Calculated properties

compound & space group & case & method & result \\
\hline
Cr3Si-type V3Co & - & lattice fixed to that of V3Ir & LDA (VWN) & largest local spin magnetic moment μ_spin 0.000 Bohr magnetons \\
SrMgO2 & P4/mmm & - & GGA-PBEsol & density ρ 4.309 g/cm³; mean nearest-neighbor separation 2.394 Å; average distance from Sr to its 6 nearest neighbors 2.402 Å; average distance from Mg to its 6 nearest neighbors 2.402 Å \\